Simulation summary

a mean-field microkinetic model on rev-vdW-DF2 (worse than guessing on published processes) gives CoSi₂ thermal ALD with alternating Co₂(CO)₈ and SiH₂I₂ pulses, Co₂(CO)₈ first, on Si-terminated CoSi₂(111) (doses: 10 Pa for 2 s then 100 Pa for 10 s, with 5 s purges) (remark: this model missed its lab check; growth from the precursor alone may be false; the model has no sink for the precursor's carbon, so any that stays limits growth; no growth of CoSi2; that may be false, as this functional puts deposition too far uphill) a net growth per cycle of cobalt at a deposition temperature of 200 °C of 0.0079 atoms/nm² and a net growth per cycle of silicon at a deposition temperature of 200 °C of 0.016 atoms/nm².